DFT results

GGA-PBEsol predicts that sodium strontium orthoborate (C2/m) has a bulk modulus of 79 GPa.